MgHgTe2 (I-42d), (110) surface by r²SCAN+rVV10 => semilocal ionisation energy 5.59 eV, semilocal electron affinity 4.33 eV
orthorhombic InSbSe (Pnma, no. 62), (001) surface plane by r²SCAN+rVV10 => semilocal ionisation energy 5.66 eV, semilocal electron affinity 4.78 eV
monoclinic GaSiO₃ (C2/c, no. 15), (100) surface plane, against: Si by r²SCAN+rVV10 => semilocal ionisation energy 5.62 eV, semilocal electron affinity 2.13 eV
tetragonal BaTiO3 (P4mm), (100) surface, atoms: as cut, against: Si by r²SCAN+rVV10 => semilocal ionisation energy 4.84 eV, semilocal electron affinity 2.61 eV, barrier for electrons from silicon without a hybrid 1.96 eV, barrier for holes from silicon without a hybrid -0.46 eV, limiting barrier from silicon without a hybrid -0.46 eV; vs experiment: BaTiO3 (P4mm): electron affinity 3.82 eV
rhombohedral Al₄C₃, (112̄0) surface plane by r²SCAN+rVV10 => semilocal ionisation energy 4.73 eV, semilocal electron affinity 3.07 eV
orthorhombic TaCu₃Te₂Se₂ (Cmm2, no. 35), (110) surface plane, atoms: as cut by r²SCAN+rVV10 => semilocal ionisation energy 4.28 eV, semilocal electron affinity 3.01 eV
orthorhombic Bi₂S₃ (Pnma, no. 62), (100) surface plane by r²SCAN+rVV10 => semilocal ionisation energy 5.75 eV, semilocal electron affinity 4.24 eV
BaV2O6 (C222), (010) surface, atoms: as cut by r²SCAN+rVV10 => semilocal ionisation energy 5.39 eV, semilocal electron affinity 2.28 eV
Sr2Bi2Te5 (P-3m1), (0001) surface, against: Si by r²SCAN+rVV10 => semilocal ionisation energy 5.27 eV, semilocal electron affinity 4.47 eV
triclinic SnZr₃O₈ (P1, no. 1), (11̄0) surface plane by r2SCAN meta-GGA (remark: from the mean of two faces 0.5 eV apart; about 1.2 eV more on a face of like energy) => semilocal ionisation energy 6.40 eV, semilocal electron affinity 2.35 eV
orthorhombic Cs₂TeO₄ (Pnma, no. 62), (010) surface plane by r²SCAN+rVV10 => semilocal ionisation energy 6.89 eV, semilocal electron affinity 3.04 eV
orthorhombic BaCa₂C₂O₆F₂ (Cmcm, no. 63), (110) surface plane, atoms: as cut by r²SCAN+rVV10 => semilocal ionisation energy 4.14 eV, semilocal electron affinity -1.25 eV
ilmenite CdSnO3 (R-3), (11-20) surface by r²SCAN+rVV10 => semilocal ionisation energy 7.42 eV, semilocal electron affinity 5.63 eV
monoclinic TaMgLaCaO₆ (Pc, no. 7), (101̄) surface plane, against: GaAs by r²SCAN+rVV10 => semilocal ionisation energy 6.59 eV, semilocal electron affinity 1.89 eV
rhombohedral Ni₄MgO₈ (R3̄m, no. 166), (0001) surface plane, atoms: as cut, against: GaAs by r²SCAN+U => semilocal ionisation energy 3.87 eV, semilocal electron affinity 3.09 eV, barrier for electrons from GaAs without a hybrid 1.06 eV, barrier for holes from GaAs without a hybrid -1.24 eV, limiting barrier from GaAs without a hybrid -1.24 eV
rhombohedral Bi2Te3 (R-3m), (0001) surface by r2SCAN meta-GGA => semilocal ionisation energy 5.37 eV, semilocal electron affinity 4.49 eV; vs experiment: Bi2Te3 (R-3m): ionisation energy 5.3 eV (photoemission threshold), electron affinity 5.2 eV
orthorhombic CdAg₂GeS₄ (Pmn2₁, no. 31), (010) surface plane, atoms: as cut by r²SCAN+rVV10 => semilocal ionisation energy 5.18 eV, semilocal electron affinity 4.04 eV
orthorhombic LaAgC₂O₆ (Pmc2₁, no. 26), (010) surface plane by r²SCAN+rVV10 => semilocal ionisation energy 4.82 eV, semilocal electron affinity 1.97 eV
Cd2ZnS3 (Cmc21), (110) surface by r²SCAN+rVV10 => semilocal ionisation energy 6.32 eV, semilocal electron affinity 4.43 eV
trigonal MnZnTeO₆ (P312, no. 149), (0001) surface plane by r²SCAN+U+rVV10 => semilocal ionisation energy 7.90 eV, semilocal electron affinity 5.31 eV
monoclinic UPb₂O₅ (P2₁/c, no. 14), (011) surface plane by r²SCAN+rVV10 => semilocal ionisation energy 5.55 eV, semilocal electron affinity 3.79 eV
SbAsSe3 (P21/c), (010) surface by r²SCAN+rVV10 => semilocal ionisation energy 5.05 eV, semilocal electron affinity 4.09 eV
tetragonal CaB₂C₂ (I4/mcm, no. 140), (101) surface plane by r²SCAN+rVV10 => semilocal ionisation energy 4.45 eV, semilocal electron affinity 3.84 eV
trigonal ordered Mg₀.₂Zn₀.₈Te (P3m1, no. 156), (101̄0) surface plane by r²SCAN+rVV10 => semilocal ionisation energy 5.46 eV, semilocal electron affinity 3.63 eV